First-principles data

r²SCAN+rVV10 gives Hf(NMe2)4 adsorbed on fluorinated monoclinic HfO2(-111), with 18.3 F per nm² (coverage 0.76 per nm², intact) (remark: the surface is metastable, as it has a lower form; a bond of the surface opens) a shortest bond from adsorbate Hf to surface F of 2.15 Å, a shortest bond from adsorbate N to surface Hf of 2.16 Å, a largest Δd(Hf-N) on adsorption of 0.319 Å, a largest Δd(C-N) on adsorption of 0.042 Å and a largest Δd(C-H) on adsorption of -0.015 Å.
r²SCAN+rVV10 predicts that HfCp(NMe2)3 adsorbed on Si(100)-(2×1), with one F on each dimer atom (coverage 0.85 per nm², intact) (remark: partly dissociated, with a bond stretched by over 18%; at best metastable, as a reacted form is lower in r2SCAN+rVV10) has a shortest bond from adsorbate Hf to surface F of 2.28 Å, a shortest bond from adsorbate N to surface Si of 1.85 Å, a largest Δd(Hf-N) on adsorption of 0.401 Å, a largest Δd(Hf-C) on adsorption of -0.071 Å and a largest Δd(C-N) on adsorption of 0.043 Å.
r²SCAN+rVV10 predicts that HfCl4/β-Si3N4(0001) with 6.0 F nm⁻² and 6.0 NH nm⁻² (coverage 0.67 per nm², intact) has a shortest bond from adsorbate Hf to surface F of 2.39 Å and a largest Δd(Hf-Cl) on adsorption of 0.051 Å.